Relaxed structures from a DFT study of interstitial Ga near the interface of amorphous HfO2 on amorphous In3GaZn2O8

They can include metastable forms and reference structures, such as a clean host or a free molecule. Learned potentials proposed many of the starting structures, and made any amorphous part.

A periodic cell (Ga11Hf40In30O160Zn20, charge +2, net moment 1 μB), relaxed in r2SCAN:
261
Lattice="11 0 0 0 11 0 0 0 26.6804" pbc="T T T"
In 1.484 9.53 0.008
Ga 2.396 6.736 0.135
O 5.883 8.27 0.104
O 3.272 8.356 0.352
O 5.065 10.91 0.486
O 3.611 5.481 0.656
Ga 0.639 3.856 0.794
O 0.762 7.27 0.767
In 9.559 1.61 0.893
O 10.36 5.226 0.878
Zn 5.063 1.748 1.211
O 0.653 2.044 1.18
O 7.459 9.598 1.444
O 6.911 5.216 1.472
Zn 6.903 7.288 1.494
O 8.932 7.279 1.515
In 4.751 9.257 1.819
In 9.525 9.34 1.839
O 0.63 9.915 1.854
In 1.851 0.809 2.229
Zn 7.187 0.249 2.443
O 1.411 4.484 2.428
In 8.827 5.153 2.369
Ga 0.598 6.193 2.352
O 9.217 0.337 2.516
O 6.603 2.141 2.482
O 3.639 1.891 2.603
Zn 6.064 3.946 2.655
In 3.68 5.921 2.685
O 9.365 3.127 2.758
O 5.274 7.343 2.778
O 3.061 10.125 2.899
O 2.046 7.068 3.13
O 5.775 10.376 3.496
O 10.413 5.944 3.709
In 1.479 8.961 3.689
Zn 4.231 0.38 3.901
O 4.721 4.58 3.859
O 10.258 9.047 3.908
Zn 7.954 2.379 3.984
In 0.156 3.573 4.04
O 0.76 1.363 4.106
Zn 3.487 3.045 4.187
O 7.831 5.526 4.231
In 10.041 0.131 4.521
In 5.868 6.538 4.773
In 9.275 7.362 4.787
O 7.326 8.056 4.839
O 8.048 0.612 4.94
O 1.954 3.647 5.225
O 3.593 1.369 5.395
In 6.689 9.888 5.367
O 3.859 6.875 5.612
O 7.132 3.058 5.666
O 9.876 3.686 5.652
O 1.85 9.1 5.707
Ga 8.144 4.616 5.882
In 1.583 1.472 6.215
O 4.721 9.752 6.258
In 2.684 5.27 6.401
O 10.821 0.171 6.472
O 6.38 5.477 6.46
Ga 3.393 8.443 6.516
O 9.895 8.079 6.613
Ga 4.286 0.442 6.917
In 7.666 1.407 6.975
Zn 5.592 3.605 6.961
Zn 0.395 9.257 6.978
O 7.47 10.342 7.229
O 5.596 1.591 7.419
O 8.901 5.405 7.403
O 1.025 5.636 7.502
O 3.901 4.217 7.617
In 10.609 4.059 7.708
O 2.72 0.387 7.815
O 0.883 2.362 7.998
Ga 9.177 7.134 7.98
O 9.111 2.356 8.073
Zn 6.437 6.07 8.262
O 2.925 8.128 8.274
In 10.4 0.645 8.555
O 7.565 7.594 8.788
O 6.391 4.09 8.859
O 0.552 9.819 8.852
Zn 1.498 6.8 9.018
In 7.064 9.714 9.138
O 10.442 7.071 9.317
Zn 5.454 1.338 9.448
Zn 2.172 2.028 9.401
In 2.685 9.873 9.488
O 4.963 10.41 9.583
O 7.324 1.176 9.69
In 4.382 4.487 9.672
O 9.112 10.062 9.723
In 8.069 3.352 9.772
O 10.064 4.289 9.813
O 4.035 2.463 9.928
O 5.325 6.452 9.877
O 2.686 5.704 10.252
Ga 10.552 8.85 10.264
O 10.474 1.257 10.515
O 2.349 0.506 10.732
O 1.371 8.078 10.706
Ga 9.817 5.96 10.8
In 7.046 7.117 11.071
In 3.793 7.274 11.084
In 8.589 0.58 11.247
O 1.695 3.013 11.224
O 8.033 5.3 11.185
O 6.655 9.147 11.18
O 9.186 7.713 11.358
In 10.64 3.083 11.597
O 3.55 9.215 11.627
Ga 5.157 10.173 11.575
Zn 0.801 0.428 11.836
O 8.526 2.708 11.775
In 3.594 1.958 11.964
O 4.099 4.134 12.077
In 2.064 4.855 12.119
O 10.837 9.747 12.082
O 5.47 0.932 12.231
O 10.902 5.292 12.183
O 5.403 6.848 12.568
In 1.387 8.418 12.789
Zn 8.079 4.243 12.891
O 8.098 10.734 13.037
O 10.852 1.554 13.144
In 9.166 8.844 13.125
Ga 5.021 5.173 13.247
O 2.602 6.653 13.22
O 2.647 1.031 13.6
O 5.226 9.901 13.691
O 6.425 4.156 13.785
O 10.748 7.567 13.882
O 1.257 3.989 13.966
Zn 5.883 8.102 14.045
O 7.736 7.744 14.068
Hf 6.386 0.459 14.2
O 9.222 4.643 14.395
Hf 10.995 5.649 14.365
Zn 3.413 10.402 14.38
Zn 9.8 0.772 14.649
Hf 1.201 2.089 14.673
O 2.246 8.829 14.71
O 4.334 5.34 14.983
O 5.21 1.98 15.064
Hf 3.163 7.022 15.323
O 0.518 0.021 15.371
O 8.109 0.458 15.372
Zn 8.274 6.753 15.564
O 10.444 2.47 15.658
Hf 5.833 3.947 15.739
O 4.887 8.05 15.718
O 1.5 5.972 15.839
O 2.486 2.419 16.222
O 9.993 6.003 16.246
O 5.873 10.814 16.192
O 7.495 2.84 16.333
Hf 9.253 3.907 16.394
O 6.945 5.494 16.38
O 3.165 10.725 16.367
Hf 1.347 9.79 16.64
Hf 4.35 1.277 16.803
O 7.623 7.975 17.065
Hf 7.816 0.952 17.274
O 4.682 3.483 17.348
O 2.511 7.869 17.304
O 10.811 8.326 17.31
Hf 5.832 9.008 17.273
O 0.124 4.156 17.578
Hf 0.594 6.437 17.625
O 9.536 10.724 17.607
Hf 1.996 3.341 17.9
O 8.618 4.69 18.186
O 5.945 1.341 18.273
O 9.222 2.101 18.254
Hf 9.062 8.862 18.283
Hf 7.059 6.051 18.352
O 5.274 7.362 18.391
O 7.276 10.124 18.495
O 1.352 10.67 18.484
O 3.367 1.924 18.661
O 2.162 5.226 18.695
O 4.638 9.842 18.785
O 0.876 2.143 19.073
Hf 10.484 0.577 19.234
Hf 3.471 8.118 19.158
Hf 5.202 3.038 19.386
Hf 10.037 3.701 19.406
O 6.045 4.815 19.446
O 10.63 5.905 19.495
O 8.297 7.253 19.515
O 1.409 7.745 19.733
O 10.099 9.489 19.878
Hf 6.179 0.037 20.105
Hf 2.553 0.653 20.055
O 6.782 2.262 20.47
Hf 1.484 5.792 20.592
O 3.618 6.668 20.554
O 4.514 1.099 20.738
O 9.843 1.98 20.692
O 8.653 4.508 20.684
O 2.892 9.661 20.716
O 0.69 0.167 20.995
O 0.466 4.032 21.008
O 4.209 3.74 21.05
Hf 9.238 6.357 21.122
O 7.897 10.819 21.082
Hf 0.644 9.096 21.172
O 2.261 1.981 21.643
O 5.75 9.624 21.668
Hf 7.48 3.413 21.92
O 0.059 6.961 21.888
Hf 0.307 2.151 22.079
Hf 4.369 5.545 22.077
O 7.937 7.562 22.191
O 6.359 5.11 22.428
O 2.272 5.695 22.485
Hf 3.915 9.314 22.548
Hf 7.746 9.54 22.521
Hf 4.059 2.267 22.6
O 10.005 9.337 22.616
O 1.905 8.631 22.814
O 8.832 5.314 23.017
O 3.881 0.24 23.13
O 4.703 7.364 23.13
O 6.122 2.311 23.158
O 8.84 2.547 23.209
O 4.021 4.16 23.562
O 0.475 0.683 23.724
Hf 1.247 6.909 23.678
O 0.372 3.241 23.795
Hf 7.216 6.432 23.784
O 8.385 10.748 24.125
O 6.759 8.453 24.406
Hf 10.321 10.143 24.445
Hf 9.671 4.172 24.505
Hf 7.473 1.665 24.579
O 3.214 2.106 24.67
O 3.839 9.348 24.672
O 10.916 5.88 24.844
O 6.05 0.203 24.855
O 2.825 6.495 25.036
O 0.461 8.462 25.127
Hf 4.083 0.281 25.227
O 5.629 5.779 25.164
O 7.841 3.513 25.314
Hf 4.712 7.623 25.251
Hf 1.021 1.835 25.384
O 8.386 6.127 25.443
Hf 3.74 4.133 25.529
O 9.125 8.989 26.041
O 10.796 0.231 26.127
O 10.313 2.942 26.07
O 1.875 3.724 26.127
Hf 7.175 9.873 26.076
Hf 9.933 7.06 26.262
O 2.385 0.389 26.421
Zn 6.657 4.547 26.363
O 7.911 0.866 26.497
O 5.135 3.122 26.502

A periodic cell (Ga11Hf40In30O160Zn20, charge +1), relaxed in r2SCAN:
261
Lattice="11 0 0 0 11 0 0 0 26.6804" pbc="T T T"
In 1.756 9.081 0.08
O 3.72 5.642 0.164
O 4.835 0.043 0.542
O 0.979 7.081 0.664
O 3.564 8.225 0.676
In 9.464 1.678 0.843
Ga 0.547 3.738 0.895
O 0.824 1.917 0.983
O 10.42 5.283 0.994
Zn 5.133 1.833 1.28
O 6.92 5.354 1.423
Zn 6.984 7.434 1.49
O 9.018 7.354 1.545
O 7.359 9.65 1.475
In 9.571 9.419 1.806
O 0.716 9.793 1.756
In 4.886 9.47 1.928
In 3.766 6.463 2.104
In 1.798 0.71 2.275
In 8.802 5.194 2.371
Ga 0.651 6.158 2.392
O 9.277 0.374 2.479
O 3.548 1.988 2.524
O 1.4 4.376 2.463
Zn 7.264 0.324 2.558
O 6.591 2.254 2.558
O 9.4 3.136 2.659
Zn 6.115 4.122 2.801
O 5.415 7.564 2.783
O 3.099 10.196 3.029
O 2.069 7.019 3.199
O 4.487 4.939 3.434
Zn 3.074 3.568 3.545
O 5.791 10.55 3.611
O 10.367 5.926 3.741
In 1.571 8.94 3.785
Zn 4.268 0.682 3.886
O 10.349 9.11 3.911
Zn 7.969 2.438 4.031
O 0.732 1.406 4.072
In 0.052 3.564 4.093
O 7.514 5.157 4.06
In 10.072 0.15 4.559
In 5.74 6.502 4.701
In 9.393 7.466 4.837
O 8.078 0.604 4.919
O 7.362 7.917 4.865
O 1.924 3.672 5.152
In 6.71 9.793 5.394
O 3.599 1.343 5.487
O 9.709 3.609 5.632
O 7.043 2.993 5.728
O 3.877 6.843 5.759
O 1.909 8.991 5.837
Ga 7.997 4.611 5.85
In 1.649 1.565 6.199
In 2.667 5.222 6.383
O 6.301 5.442 6.405
O 4.788 9.661 6.408
O 10.908 0.211 6.495
O 9.899 8.2 6.678
Ga 3.451 8.384 6.674
Ga 4.283 0.383 6.923
In 7.658 1.372 6.972
Zn 5.508 3.499 6.956
Zn 0.442 9.311 7.026
O 7.528 10.304 7.233
O 8.886 5.483 7.267
O 5.601 1.507 7.486
O 0.982 5.615 7.461
O 3.845 4.143 7.631
In 10.525 4.061 7.687
O 2.727 0.415 7.866
O 0.88 2.416 7.988
Ga 9.137 7.179 7.963
O 9.09 2.335 8.095
Zn 6.451 6.043 8.195
O 3.01 8.1 8.486
In 10.426 0.664 8.56
O 6.399 4.063 8.826
O 7.53 7.591 8.782
O 0.578 9.818 8.921
Zn 1.39 6.714 9.022
In 7.072 9.719 9.155
O 10.39 7.054 9.303
Zn 2.157 2.102 9.416
Zn 5.442 1.302 9.482
In 2.68 9.999 9.485
O 4.934 10.382 9.632
O 7.313 1.135 9.74
In 4.403 4.451 9.664
O 9.124 10.05 9.745
In 8.039 3.314 9.798
O 10.012 4.295 9.8
O 5.352 6.402 9.807
O 4.039 2.447 9.963
O 2.688 5.662 10.199
Ga 10.546 8.822 10.291
O 10.477 1.269 10.525
In 3.745 7.407 10.64
O 2.33 0.56 10.783
Ga 9.779 5.953 10.806
O 1.295 7.926 10.76
In 6.996 7.095 11.095
O 1.676 3.047 11.217
O 7.996 5.29 11.203
O 6.617 9.121 11.182
In 8.613 0.564 11.271
O 9.161 7.702 11.357
In 10.633 3.095 11.62
O 3.481 9.178 11.626
Ga 5.116 10.139 11.611
O 8.523 2.7 11.803
Zn 0.777 0.413 11.857
In 3.581 1.97 11.997
O 4.073 4.124 12.094
In 2.062 4.896 12.087
O 10.842 9.723 12.093
O 10.88 5.284 12.18
O 5.447 0.911 12.252
O 5.257 6.868 12.495
In 1.399 8.386 12.803
Zn 8.107 4.259 12.916
O 8.077 10.697 13.04
In 9.146 8.816 13.128
O 10.831 1.532 13.163
Ga 5.006 5.199 13.216
O 2.291 6.528 13.445
O 2.646 1.022 13.63
O 5.198 9.877 13.684
O 6.423 4.192 13.762
O 10.708 7.595 13.937
O 1.242 3.947 13.95
O 7.68 7.67 13.993
Zn 5.824 8.053 13.997
Hf 6.379 0.432 14.19
O 9.27 4.67 14.401
Hf 0.082 5.678 14.375
Zn 3.401 10.388 14.402
Zn 9.802 0.75 14.685
Hf 1.191 2.083 14.677
O 2.25 8.813 14.742
O 4.351 5.343 14.978
O 5.23 1.98 15.052
O 0.518 0.003 15.393
O 8.1 0.44 15.377
Hf 3.14 6.982 15.368
Zn 8.307 6.737 15.502
O 10.435 2.452 15.687
Hf 5.847 3.939 15.71
O 4.881 8.03 15.705
O 1.535 5.871 15.945
O 2.489 2.409 16.223
O 5.852 10.8 16.173
O 7.514 2.837 16.326
O 10.024 6.012 16.262
Hf 9.271 3.925 16.389
O 6.995 5.47 16.352
O 3.167 10.725 16.391
Hf 1.358 9.773 16.647
Hf 4.354 1.284 16.791
O 7.635 7.986 16.998
Hf 5.835 8.991 17.238
Hf 7.817 0.955 17.277
O 4.696 3.473 17.328
O 2.53 7.846 17.323
O 10.831 8.322 17.314
O 0.119 4.135 17.603
O 9.548 10.726 17.6
Hf 0.602 6.436 17.663
Hf 1.984 3.326 17.898
O 8.627 4.66 18.205
Hf 9.058 8.858 18.245
O 5.937 1.329 18.263
O 9.204 2.076 18.299
Hf 7.07 6.032 18.312
O 5.3 7.338 18.374
O 7.276 10.108 18.467
O 1.358 10.636 18.513
O 3.367 1.92 18.671
O 2.201 5.179 18.742
O 4.655 9.814 18.781
O 0.867 2.124 19.073
Hf 10.473 0.565 19.246
Hf 3.515 8.095 19.18
Hf 5.199 3.031 19.376
Hf 10.038 3.676 19.425
O 6.074 4.789 19.416
O 8.338 7.226 19.422
O 10.656 5.861 19.502
O 1.451 7.704 19.71
O 10.104 9.46 19.867
Hf 2.563 0.622 20.057
Hf 6.177 10.996 20.104
O 6.766 2.236 20.456
Hf 1.506 5.752 20.604
O 3.689 6.676 20.616
O 9.856 1.96 20.718
O 8.676 4.488 20.742
O 2.918 9.631 20.724
O 4.513 1.075 20.762
O 0.7 0.161 20.993
O 0.483 4.012 21.046
O 7.914 10.836 21.021
O 4.268 3.723 21.09
Hf 9.23 6.363 21.084
Hf 0.696 9.098 21.106
O 2.272 1.964 21.652
O 5.757 9.621 21.675
O 0.053 7.018 21.793
Hf 7.431 3.389 21.9
O 7.877 7.559 22.015
Hf 0.316 2.127 22.097
Hf 4.395 5.547 22.149
O 6.405 5.114 22.425
O 2.255 5.754 22.507
Hf 7.898 9.531 22.48
Hf 4.069 2.196 22.59
Hf 3.995 9.244 22.637
O 10.029 9.332 22.632
O 1.914 8.692 22.812
O 8.958 5.489 23.066
O 3.867 0.183 23.185
O 6.104 2.284 23.173
O 8.817 2.625 23.202
O 4.84 7.301 23.256
O 4 4.097 23.573
Hf 1.119 7.035 23.582
O 0.534 0.653 23.694
Hf 7.239 6.538 23.764
O 0.361 3.188 23.853
O 8.453 10.848 24.093
O 7.198 8.541 24.269
Hf 9.655 4.181 24.492
Hf 10.371 10.186 24.488
Hf 7.441 1.634 24.61
O 3.962 9.207 24.764
O 6.045 0.126 24.869
O 3.201 2.065 24.854
O 2.632 6.793 24.913
O 0.092 5.813 25.017
O 5.719 5.712 25.117
O 0.371 8.435 25.136
Hf 4.035 0.173 25.292
O 7.914 3.49 25.341
Hf 0.98 1.785 25.393
Hf 3.944 3.961 25.533
O 8.473 6.156 25.45
Hf 4.543 7.376 25.52
O 10.487 0.501 25.996
Hf 7.233 9.834 26.013
O 2.137 0.013 26.066
O 10.356 3.121 26.177
O 1.915 3.951 26.205
Ga 1.767 5.822 26.196
O 9.192 9.077 26.171
Hf 9.944 7.106 26.335
O 5.363 3.026 26.439
Zn 6.799 4.606 26.376
O 7.785 0.892 26.537
O 6.053 8.215 26.593

A periodic cell (Ga11Hf40In30O160Zn20, charge +3), relaxed in r2SCAN:
261
Lattice="11 0 0 0 11 0 0 0 26.6804" pbc="T T T"
In 1.761 9.038 0.069
O 3.702 5.612 0.185
O 4.975 10.985 0.559
O 0.964 7.047 0.694
O 3.549 8.186 0.725
In 9.484 1.634 0.865
Ga 0.506 3.745 0.904
O 10.389 5.264 1.016
O 0.737 1.938 1.06
Zn 5.181 1.8 1.263
O 6.92 5.331 1.431
Zn 6.983 7.398 1.483
O 7.384 9.609 1.513
O 9.01 7.329 1.563
O 0.704 9.712 1.779
In 4.91 9.417 1.931
In 9.556 9.374 1.851
In 1.878 0.629 2.07
In 3.751 6.435 2.117
In 8.796 5.186 2.394
Ga 0.633 6.139 2.416
Zn 7.255 0.306 2.531
O 9.276 0.338 2.513
O 3.567 1.943 2.476
O 1.37 4.356 2.487
O 6.595 2.235 2.586
O 9.386 3.119 2.696
Zn 6.102 4.099 2.79
O 5.412 7.518 2.809
O 3.102 10.164 3.004
O 2.057 6.99 3.224
O 4.467 4.898 3.426
Zn 3.074 3.501 3.517
O 5.8 10.527 3.61
In 1.553 8.928 3.74
O 10.343 5.949 3.752
Zn 4.247 0.633 3.869
O 0.782 1.326 4.03
Zn 7.97 2.394 4.05
O 7.485 5.13 4.045
O 10.348 9.059 3.952
In 0.075 3.458 4.064
In 10.1 0.119 4.562
In 5.783 6.502 4.704
O 7.421 7.915 4.838
O 8.11 0.577 4.95
In 9.448 7.382 5.007
O 1.938 3.642 5.133
In 6.743 9.779 5.377
O 3.643 1.354 5.466
O 9.745 3.561 5.615
O 7.084 2.986 5.743
O 3.91 6.839 5.733
Ga 8.023 4.607 5.809
O 1.909 8.985 5.776
In 1.693 1.546 6.179
In 2.701 5.21 6.347
O 4.798 9.654 6.343
O 6.356 5.453 6.411
O 10.942 0.247 6.48
Ga 3.453 8.39 6.63
O 9.875 8.426 6.715
O 9.105 5.799 6.791
Ga 4.316 0.373 6.905
In 7.674 1.357 7.01
Zn 5.546 3.497 6.97
Zn 0.521 9.364 7.042
O 7.48 10.298 7.233
O 1.022 5.637 7.412
O 5.612 1.514 7.477
In 10.571 4.09 7.622
O 3.888 4.176 7.611
O 2.743 0.366 7.812
Ga 9.16 7.29 7.94
O 0.923 2.437 7.952
O 9.122 2.368 8.061
Zn 6.398 6.089 8.192
O 2.988 8.117 8.423
In 10.463 0.703 8.551
O 6.431 4.104 8.802
O 7.542 7.575 8.753
O 0.604 9.865 8.927
Zn 1.425 6.747 8.99
In 7.079 9.705 9.161
O 10.421 7.089 9.254
Zn 2.154 2.132 9.419
Zn 5.457 1.313 9.486
In 2.715 9.998 9.486
O 4.968 10.395 9.607
O 7.34 1.175 9.702
O 9.978 4.368 9.681
In 4.413 4.469 9.664
O 9.132 10.075 9.712
In 8.055 3.331 9.787
O 5.345 6.429 9.812
O 4.05 2.465 9.937
O 2.689 5.675 10.178
Ga 10.565 8.852 10.277
O 10.487 1.305 10.51
In 3.74 7.389 10.723
O 2.339 0.585 10.751
Ga 9.782 5.98 10.76
O 1.314 7.948 10.751
In 6.993 7.089 11.134
O 1.669 3.067 11.188
O 8.006 5.301 11.189
O 6.623 9.114 11.173
In 8.628 0.586 11.255
O 9.17 7.722 11.312
In 10.638 3.111 11.645
O 3.496 9.215 11.586
Ga 5.136 10.153 11.608
O 8.539 2.726 11.781
Zn 0.797 0.431 11.851
In 3.59 1.979 11.985
O 4.07 4.137 12.07
In 2.054 4.906 12.074
O 10.868 5.285 12.131
O 10.839 9.743 12.07
O 5.458 0.926 12.225
O 5.227 6.875 12.493
In 1.37 8.394 12.808
Zn 8.097 4.276 12.908
O 8.069 10.707 13.011
In 9.129 8.826 13.1
O 10.826 1.53 13.155
Ga 4.987 5.199 13.223
O 2.3 6.543 13.416
O 2.635 1.028 13.604
O 6.412 4.196 13.747
O 5.195 9.891 13.671
O 1.219 3.951 13.919
O 7.664 7.642 13.933
O 10.681 7.594 13.908
Zn 5.816 8.068 14.004
Hf 6.38 0.443 14.193
O 9.268 4.664 14.385
Hf 0.063 5.679 14.365
Zn 3.392 10.4 14.402
Zn 9.805 0.755 14.695
Hf 1.188 2.086 14.678
O 2.241 8.818 14.732
O 5.219 1.98 15.041
O 4.34 5.346 14.978
O 0.526 0.016 15.395
O 8.101 0.42 15.369
Hf 3.132 6.991 15.366
Zn 8.287 6.751 15.485
O 10.433 2.462 15.68
Hf 5.845 3.936 15.705
O 4.873 8.04 15.701
O 1.515 5.883 15.925
O 2.485 2.419 16.22
O 10.008 6.014 16.249
O 5.852 10.808 16.174
O 7.509 2.825 16.313
O 7.003 5.462 16.343
Hf 9.257 3.929 16.387
O 3.163 10.728 16.392
Hf 1.353 9.778 16.657
Hf 4.352 1.29 16.792
O 7.627 7.99 16.986
Hf 5.826 8.994 17.244
Hf 7.811 0.946 17.274
O 4.708 3.467 17.326
O 2.524 7.845 17.323
O 10.825 8.319 17.317
O 0.103 4.138 17.605
O 9.543 10.724 17.604
Hf 0.588 6.43 17.655
Hf 1.964 3.321 17.902
O 8.617 4.656 18.209
Hf 9.051 8.855 18.246
O 5.932 1.325 18.273
O 9.188 2.07 18.311
Hf 7.059 6.028 18.308
O 5.29 7.332 18.368
O 7.268 10.105 18.471
O 1.353 10.63 18.527
O 3.359 1.925 18.678
O 2.186 5.174 18.742
O 4.647 9.806 18.798
O 0.852 2.119 19.08
Hf 3.511 8.084 19.187
Hf 10.457 0.562 19.258
Hf 5.195 3.033 19.376
Hf 10.021 3.675 19.43
O 6.073 4.785 19.423
O 8.32 7.225 19.424
O 10.646 5.861 19.511
O 1.449 7.704 19.724
O 10.095 9.455 19.875
Hf 2.552 0.618 20.058
Hf 6.168 10.994 20.11
O 6.751 2.231 20.472
Hf 1.495 5.75 20.605
O 3.681 6.659 20.626
O 9.845 1.96 20.733
O 4.5 1.066 20.778
O 8.668 4.492 20.758
O 2.912 9.631 20.75
O 0.689 0.163 21.009
O 7.903 10.826 21.032
O 4.274 3.723 21.108
O 0.477 4.003 21.059
Hf 9.215 6.373 21.082
Hf 0.685 9.097 21.112
O 2.266 1.96 21.664
O 5.741 9.633 21.71
O 0.039 7.021 21.802
Hf 7.412 3.395 21.904
O 7.865 7.572 22.036
Hf 0.314 2.13 22.098
Hf 4.374 5.543 22.169
O 6.387 5.125 22.446
O 2.238 5.752 22.525
Hf 7.869 9.541 22.503
Hf 4.067 2.188 22.584
Hf 3.97 9.258 22.653
O 10.012 9.334 22.659
O 1.894 8.693 22.833
O 8.949 5.5 23.083
O 3.852 0.19 23.237
O 6.095 2.287 23.194
O 8.795 2.631 23.217
O 4.795 7.319 23.286
O 3.977 4.076 23.601
Hf 1.106 7.032 23.581
O 0.562 0.637 23.751
Hf 7.232 6.545 23.771
O 0.346 3.177 23.871
O 8.438 10.857 24.13
O 7.159 8.547 24.307
Hf 9.634 4.18 24.494
Hf 10.351 10.179 24.504
Hf 7.425 1.649 24.627
O 3.887 9.218 24.824
O 6.027 0.141 24.892
O 3.15 2.041 24.928
O 2.612 6.8 24.945
O 0.079 5.813 25.036
O 5.712 5.727 25.13
O 0.376 8.446 25.172
Hf 4.041 0.167 25.336
Hf 0.958 1.805 25.411
O 7.907 3.492 25.365
O 8.457 6.157 25.471
Hf 4.527 7.368 25.524
Hf 3.913 3.927 25.556
Hf 7.207 9.839 26.046
O 10.542 0.452 26.051
O 10.332 3.097 26.18
O 1.88 3.941 26.238
Ga 1.744 5.809 26.198
O 9.174 9.067 26.2
O 2.237 0.065 26.4
O 5.363 3.011 26.443
Zn 6.784 4.618 26.368
Hf 9.927 7.102 26.35
O 7.788 0.887 26.578
O 6.014 8.222 26.646
